Computed values

monoclinic HfO2 (P21/c), C on O's site next to interstitial H, on the O site with 3 Hf neighbours at a mean 2.08 Å, net spin 1 μB at charge +2 and 0 μB at charge +1; DD-r2SCAN (remark: it has rearranged away from the named sites; one charge is never the lowest (negative U); such values missed their lab check); reorganisation energy λ for q = +2, starting at the q = +1 equilibrium geometry 1.20 eV; S_HR in charge state +2, from the geometry of charge state +1 28; accepting-mode phonon energy ħΩ for charge state +2, along the +2/+1 configuration coordinate 37 meV; reorganisation energy λ for q = +1, starting at the q = +2 equilibrium geometry 1.16 eV; S_HR in charge state +1, from the geometry of charge state +2 28; accepting-mode phonon energy ħΩ for charge state +1, along the +2/+1 configuration coordinate 35 meV